| Formula | Space group | Method | Result |
|---|---|---|---|
| BeRb₃Cl₅ | I4/mcm, No. 140 | r2SCAN+rVV10 | electric field gradient V_zz at Be -0.014 ×10²¹ V/m²; Be-site field-gradient asymmetry parameter 0.00; magnitude of the Be quadrupole coupling constant 0.018 MHz; highest NQR transition frequency for Be 0.009 MHz |
| AlCu₂Y | R3̄m, No. 166 | r2SCAN meta-GGA | L* 80; a* coordinate in CIELAB color space -4; CIELAB yellow-blue coordinate b* 11; CIELAB chroma C* 12 |
| rhombohedral chromium sesquiselenide | R3̄, No. 148 | r2SCAN meta-GGA | reflectance trough wavelength 650 nm; dip reflectance 34 % |
| Mg₁₅Sc₄Y | P4/mmm, No. 123 | r2SCAN meta-GGA | mean Bader basin volume V_Bader of Y 23.0 Å³; mean Bader basin volume V_Bader of Sc 18.7 Å³; mean Bader basin volume V_Bader of Mg 24.7 Å³ |